Calculated properties

At the DD-r2SCANH level, O$_4$SnZn$_2$ in I$\bar{4}$2d (at a pressure of 2.5 GPa) shows a calculated band gap of 3.37 eV.

According to evGW0@r2SCAN, HIrS$_2$ in Pmn2$_1$ has a calculated band gap of 1.67 eV.

At the HSE06 level, MgZrF6 in P4/mmm (+2.4% biaxial strain in the (001) plane) shows a calculated band gap of 1.81 eV.

At the r2SCAN level, Pb2TiO4 in I4/mmm (at 9 GPa) shows a calculated band gap of 1.54 eV.

According to OFR2, Fe$_6$IrPtTi$_8$ in I4/mmm has a calculated band gap of 0.00 eV.

According to N12, Pb$_4$S$_6$SeSn$_3$ in Cm (at a pressure of 1 GPa) has a calculated band gap of 0.31 eV.

At the HSE06 level, HgAt2 in I-42d shows a calculated band gap of 1.72 eV.

According to mBJ, Na2MnF4 in Fmmm has a calculated band gap of 5.44 eV.

According to HSE06, O$_5$Pr$_2$S$_2$Zr$_2$ in I4/mmm (at a pressure of 10 GPa) has a calculated band gap of 2.75 eV.

At the HSE06+D3(BJ) level, Sr2MgCl6 in C2/m shows a calculated band gap of 5.69 eV.

At the LAK level, C$_3$Ge$_4$Si$_5$ in Pm (at a pressure of 12 GPa) shows a calculated band gap of 0.00 eV.

According to GW (G₀W₀@r2SCAN), Na6Si2O7 in P2/c (+1% biaxial strain in the (001) plane) has a calculated band gap of 6.11 eV.

According to HSE06, AgAuIn$_2$Ni$_2$ in Amm2 has a calculated band gap of 0.00 eV.

At the optB86b-vdW level, AgInTe2 in I-42d (remark: doubtful: the gap is so narrow that the bands may be crossed or inverted) shows a calculated band gap of 0.07 eV. When AgInTe2 (I-42d) is measured, the band gap is 0.97 eV (chalcopyrite, 300 K).

According to GFN1-xTB (tight binding), Mo$_3$NbSSe$_7$ in Pm (remark: doubtful: it relaxed to a cell whose proportions differ from the given one's by over 8%) has a calculated band gap of 0.00 eV.

At the PBEsol level, Nb$_3$Sb in Pm$\bar{3}$n (uniaxially strained by -1% along [001]) shows a calculated band gap of 0.00 eV. When unstrained Nb3Sb (A15, Pm-3n) is measured, the band gap is 0 eV (a metal, no gap).